DFT results

Q: What does LDA + Kubo-Greenwood on PBEsol geometries give for random substitution of titanium by aluminum in hexagonal titanium (Ti) (P6_3/mmc) (concentration of 12.0 per 100 host sites, no thermal vibrations, isotropic average) (remark: not checked against measurements)?
A: The electrical resistivity in the T → 0 limit is 135 μΩ cm and the residual resistivity per unit defect concentration is 11 μΩ cm per % of sites.

Task: estimate the RPBE ΔSCF on r²SCAN+rVV10 geometries result for a C atom (bonded to 3 H and Al, and to Ti of the surface; one of 3 alike) of intact adsorbed AlMe3 on clean (001)-oriented C54 TiSi2 surface (0.64 nm⁻² coverage) (remark: not checked against measurements; the thin slab distorts; the surface is metastable, as it has a lower form; a bond of the surface opens).
Answer: C 1s core-level shift (CLS) referenced to C coordinated by 3 H and Al in the free AlMe3 molecule, aligned to the vacuum level by adding the adsorbate-free surface's work function -1.68 eV

Task: estimate the HSE06 on r²SCAN geometries result for the coherent (111) twin boundary in cubic indium monophosphide (InP) (F-43m) (rotation twin, +3% strain along the plane normal (tension positive), mechanical work at that constant stress taken into account) (remark: not checked against measurements).
Answer: planar fault energy 6.2 mJ/m²

Task: estimate the HISS result for interstitial H in amorphous In-Ga-Zn oxide (In:Ga:Zn = 1:2:1) (171-atom sample no. 1, Fermi level at the conduction band minimum, against ½H2) (remark: a learned potential made the glass; the activation energy is too high, to judge by measurements).
Answer: E_f + E_m (lowest formation energy, long-range migration barrier), q = +1 0.86 eV

Q: What does RPBE ΔSCF on r²SCAN+rVV10 geometries give for a C atom (in C10H24N3W; bonded to 3 H and N; one of 2 alike) of reacted W(NtBu)2(NMe2)2 (split into C10H24N3W (on Ru) and C2H6N (on Ru)) on uncovered (0001) face of ruthenium (0.63 nm⁻² coverage) (remark: its lab check passed, but had no case like this; other products may be lower)?
A: The binding energy E_b of the carbon 1s level with respect to the Fermi energy after calibration to one experimental line is 285.47 eV.

Task: estimate the RPBE//r²SCAN+rVV10 result for the reaction NH2* → NH* + H* (decomposition of an adsorbed fragment; the group's H moves to a surface Si atom that is two bonds from its site) at two neighbouring top atoms (Si-NH2 and bare Si) on 4H-SiC(0001) with all other sites capped by H (0.98 nm² surface cell) (remark: r2SCAN+rVV10 missed its lab check on barriers).
Answer: forward activation energy 1.66 eV and reverse activation barrier E_a(rev) 0.60 eV

Q: What does ωB97X-D3(BJ) give for the gas-phase ligand exchange Pt(acac)2 + Al(CH3)3 → Pt(acac)(CH3) + Al(acac)(CH3)2 (acac: acetylacetonate)?
A: The reacting Pt-O bond length in reactant 1 is 1.99 angstrom, the MBO(Pt–O) for the reacting bond in the first reactant is 1.21, the Hirshfeld charge of Pt in the first reactant is 0.34 e, the d(Al–C) of the reacting bond in the second reactant is 1.96 angstrom, the Mayer bond index for the Al-C bond that reacts in the second reactant is 1.05 and the Hirshfeld (stockholder) charge of aluminum in the second reactant is 0.59 e.

Task: estimate the r²SCAN result for Ca surface vacancy on C15 Al2Ca(311) (Ca-terminated) (most stable bulk-truncated termination) (remark: this method missed its lab check on pure metals' adatoms; its lowest form is Al vacancy plus Al on Ca's site; a lower path may exist; this ideal face wouldn't be stable in equilibrium).
Answer: migration barrier along [0-11] 1.15 eV, diffusion activation energy parallel to [0-11], including the defect formation energy, for the stoichiometric crystal at 300 °C 2.01 eV and migration energy in the [0-11] direction referenced to the lowest metastable state on the path 1.09 eV

Q: What does HSE06 ΔSCF on r²SCAN+rVV10 geometries give for an As atom (bonded to 3 C) of gaseous triethylarsine (AsEt3) (single molecule in vacuum) (remark: its lab check passed, but lacked some of these elements; its calibration, in a metal, may not carry over)?
A: The E_B(As 3d5/2) (E_vac = 0, calibrated to one experimental line) is 47.28 eV.

Task: estimate the ωB97M-V/SMD//B3LYP-D4 result for the aqueous cleavage of the Si-Cl bond of Si(OSiH3)2(OH)-Cl (a cluster model of SiO2 with leftover Cl) by HF (associative pathway, 3 additional explicit waters, etchant concentration 1 mol/L) (remark: this method missed its lab check; the change with temperature is unreliable).
Answer: free energy of activation ΔG_act (80 °C, max. rise from reactants or any prior minimum) 56.0 kJ/mol and log10 of the reaction rate per bond in 1/s from the Eyring equation at 80 °C with 1 M etchant 4.6

Q: What does r²SCAN+rVV10 give for GaCl3 adsorbed on fluorinated bixbyite In2O3(111) with 10.1 F per nm² (molecular adsorption, coverage 0.56 nm⁻²) (remark: one of several forms of this termination; a bond of the surface opens)?
A: The E_def,surf is 0.97 eV, the adsorbate deformation energy is 0.61 eV, the interaction energy between the deformed adsorbate and the deformed surface is -3.75 eV, the nonlocal correlation contribution to the adsorption energy (dispersion) is -0.37 eV, the change in zero-point energy upon adsorption is 0.04 eV and the largest harmonic wavenumber of the adsorbed species is 537 1/cm.

Task: estimate the DD-RSH-CAM result for Er on the Ti site (ErTi) in anatase titanium(IV) oxide (remark: this charge state isn't settled).
Answer: d_NN(Er–O) at q = -1 2.13 angstrom and off-center distance of the Er dopant, charge state -1 0.00 angstrom